According to HSE06 ΔSCF on r2SCAN+rVV10 geometries, an F atom (in HF, which has no bond to the surface; bonded to H; donating an H bond to O) of reacted SF4 (split into F2OS (with O from the slab, with no bond to the surface), HF (with H from the slab, with no bond to the surface) and F (on Al)) on a-Al2O3 functionalized with OH at 7.2 groups/nm² (adsorption density 0.90 nm⁻²) (remark: its lab check passed, but had no case like this; one small patch, and a learned potential made the glass; the surface is metastable, as it has a lower form; other products may be lower) has a BE(F 1s) relative to E_vac of the surface prior to adsorption (single-line experimental calibration) of 690.67 eV.
At the PBEsol ΔSCF on r2SCAN+rVV10 geometries level, an F atom (bonded to S, and to Hf of the surface) of intact adsorbed SF6 on HfO2(-111) (monoclinic, clean surface) (adsorption density 0.76 nm⁻²) (remark: its lab check passed, but had no case like this; less sure, as electrons probably drifted into a level that the hole pulls down) shows a BE(F 1s) relative to E_vac of the surface prior to adsorption (single-line experimental calibration) of 693.97 eV.
At the HSE06 ΔSCF on r2SCAN+rVV10 geometries level, an F atom (bonded to Si of the surface) of reacted XeF2 (split into Xe (with no bond to the surface), CH3F (with CH3 from the slab, with no bond to the surface) and F (on Si)) on amorphous SiO2 with 4.1 Si-CH3 groups/nm² (adsorption density 0.69 nm⁻²) (remark: its lab check passed, but had no case like this; one small patch, and a learned potential made the glass; other products may be lower) shows a BE(F 1s) relative to E_vac of the surface prior to adsorption (single-line experimental calibration) of 691.53 eV.